Simulation summary

FrRb2PdF5 (P4/mbm) / hybrid DFT (HSE06) / computed direct gap E$_g$^dir 4.69 eV / computed band gap with SOC 4.56 eV / computed minimum direct band gap with spin-orbit coupling 4.57 eV
triclinic Li$_2$UMo$_2$O$_{10}$ (No. 2) / hybrid DFT (HSE06) / computed direct gap E$_g$^dir 4.63 eV / computed band gap with SOC 4.30 eV / computed minimum direct band gap with spin-orbit coupling 4.31 eV
AsBr5Cl6 (P-1) / hybrid DFT (HSE06) / computed direct gap E$_g$^dir 2.12 eV / computed band gap with SOC 1.99 eV
orthorhombic NaYUS$_4$ (No. 74) / hybrid DFT (HSE06) / computed direct gap E$_g$^dir 2.55 eV